Simulation summary

1. ZrCl2(NH2)⁺ + NH2⁻ channel in the electron-impact ion-pair dissociation of gas-phase ZrCl2(NH2)2: PBE0-D3(BJ)//ωB97X-D3(BJ) (remark: not checked against measurements) thermochemical threshold energy at 0 K 10.69 eV
2. clean (100)-oriented TiN surface, F atom (bonded to N; one of 3 alike) of intact adsorbed NF3, adsorbed at a surface density of 0.86 × 10¹⁴ per cm²: RPBE ΔSCF on r2SCAN+rVV10 geometries (remark: not checked against measurements; at best metastable, as a reacted form is lower) core-level F 1s binding-energy shift (relative to F bonded to N in gaseous NF3, after adding the adsorbate-free surface's work function) -5.22 eV